vdW-DF-C09 predicts that Ca2Sr2SiGe [P-4m2] has a K_0 of 35 GPa.
r2SCAN+D3(BJ) predicts that NbPt2SSe5 [Cm] has an avg. NN distance at the Nb site (6 neighbors) of 2.571 angstrom.
r2SCAN gives Hg5ZnSTe5 [P3m1] a calculated density of 7.353 g/cc, an average nearest-neighbor distance of 2.728 angstrom, a lattice parameter along the a axis of 4.509 angstrom, a c of 22.29 angstrom and an avg. NN distance at the Hg site (4 neighbors) of 2.787 angstrom.
r2SCAN gives Pb6CdSnTe8 [P2/m] an atomic volume of 34 Å³ per atom.
HSE06 gives VCr7 [I4/mmm] (at 4 GPa) an atomic volume of 11 Å³ per atom.
r2SCAN+rVV10 gives Sn5Ge3O8 [P4mm] (-0.75% biaxial strain in the (001) plane) a strain perpendicular to the (001) plane of 0.590 %.
WC gives Rb2Se5 [C2/m] an electron effective mass m* of 0.28 m_0.
optB88-vdW gives BaPtIrGe2 [I-4m2] an atomic volume of 22 Å³ per atom.
r2SCAN+rVV10 gives tritin tetraoxide [P2_1/c] (uniaxially strained by +1.5% along [001], zero transverse strain) a harmonic average of the effective mass of holes over crystal directions of 2.523 m_0, an elastic strain energy of 1.304 meV per atom and a uniaxial stress (tension positive) of 2.094 GPa.
r2SCAN predicts that TlInCuCl2Br2 [Cmcm] (remark: doubtful: it includes the strain energy of another functional's geometry) has a ΔE_f of -0.8 eV per atom.
r2SCAN gives Cs6OTe2 [P-3m1] (0.5 GPa) an atomic volume of 42 Å³ per atom.
r2SCAN gives Ga4AlAsP4 [Imm2] a harmonic average of the effective mass of holes over crystal directions of 0.253 m_0.